Compound, Space group, Case, Functional, Remark, Result
Hf2B3(100) slab, Cmcm, 6.9 Å thick layer, r²SCAN, -, work function 4.6 eV
M-type gadolinium tantalate, -, "rhenium at the tantalum position, doped with 25% rhenium", BLYP+U, -, net spin moment of the cell 30 μB; largest spin moment on one atom 6.854 μB
In2GaSe2S, P3m1, "neutral S-on-Ga antisite (site 1 of 2), 36-atom cell", rVV10, "doubtful: the moment doesn't fit the electron count, so bands are partly filled on this k-mesh", net spin moment of the cell 0.875 μB; largest spin moment on one atom 0.188 μB
BaSrZnAl, R3m, -, r²SCAN, -, lattice constant a 4.516 Å; lattice constant c 26.19 Å; density 3.418 g/cm³; mean distance to the nearest neighbour 3.028 Å; shortest distance between two atoms 2.608 Å
V6Nb, R-3, -, r²SCAN, -, density of states within about 0.4 eV of the Fermi level 1.490 states/eV per atom
BaScSn, P4/nmm, -, r²SCAN, -, volume 34 Å³ per atom
MoBiO4, Pnc2, "(010) surface, 5.4 Å film", PBEsol, "doubtful: differences from other cells or methods may come from unequal k-meshes, smearings or other settings", largest spin moment on one atom 0.000 μB
HgTl, -, "(110)-oriented film, ≈11-Å-thick layer", HSE03, doubtful, work function 3.8 eV
Ag2AsSe3, Imm2, -, SG4, -, calculated band gap 0.0 eV
ordered In0.5Ga0.5F3(11-20) slab, R-3, 12.9 Å thick layer, r²SCAN, -, mean distance to the nearest neighbour 1.889 Å; distance between the film's outermost nuclei 12.88 Å; shortest distance between two atoms 1.734 Å
InCdBr3, Pnma, -, HSE06, -, calculated band gap 2.6 eV
Sc4SbS2, P21/m, -, GAM, -, density of states within about 0.4 eV of the Fermi level 0.588 states/eV per atom